When rhombohedral Y2MnFe (R3m) is calculated with r2SCAN+rVV10, the magnetisation μ0M is 0.067 T and the spin polarization at the Fermi level is -25 %.
When monoclinic RbCeTiS4 (P21/m) is calculated with r2SCAN+rVV10, the magnetisation μ0M is 0.060 T.
When monoclinic Fe10Si (C2/m) is calculated with r²SCAN, the magnetisation μ0M is 2.31 T and the spin polarization at the Fermi level is -32 %.
When tetragonal ScNb2Mn3 (P4/mmm) is calculated with r²SCAN, the magnetisation μ0M is 0.73 T and the spin polarization at the Fermi level is -22 %.
We ran r2SCAN+U+rVV10 on rhombohedral SrAg2MnCl6 (R-3) and found that its magnetisation μ0M is 0.23 T.
We ran r2SCAN+U on monoclinic CaCo2(PO4)2 (C2/c) and found that its magnetisation μ0M is 0.22 T.
When monoclinic Na3Cr2ZrSe6 (C2/m) is calculated with r²SCAN, the magnetisation μ0M is 0.31 T and the spin polarization at the Fermi level is 100 %.
We ran r²SCAN on Ta2MnSi3 (P63/mmc) and found that its magnetisation μ0M is 0.15 T and its spin polarization at the Fermi level is -14 %.
We ran r²SCAN on Sc2Mn (I4/mmm) and found that its magnetisation μ0M is 0.40 T and its spin polarization at the Fermi level is -37 %.
When monoclinic LiBa3Pu2O9 (Cm) is calculated with r²SCAN, the magnetisation μ0M is 0.050 T.
When monoclinic La6Au2NS (P21/c) is calculated with r2SCAN+rVV10, the magnetisation μ0M is 0.035 T and the spin polarization at the Fermi level is 9 %.
When La3AgSn2 (Pnma) is calculated with r²SCAN, the magnetisation μ0M is 0.12 T and the spin polarization at the Fermi level is 56 %.
We ran r2SCAN+rVV10 on monoclinic BaIn2PaBr8 (P2/m) and found that its magnetisation μ0M is 0.026 T.
We ran r²SCAN on La2Mn2Co15 (R-3m) and found that its magnetisation μ0M is 1.44 T and its spin polarization at the Fermi level is -44 %.
We ran r²SCAN on Cs3Ag2LaF9 (P-3m1) and found that its magnetisation μ0M is 0.039 T and its spin polarization at the Fermi level is -100 %.
We ran r2SCAN+U+rVV10 on monoclinic RbCaTiCl6 (C2/c) and found that its magnetisation μ0M is 0.042 T.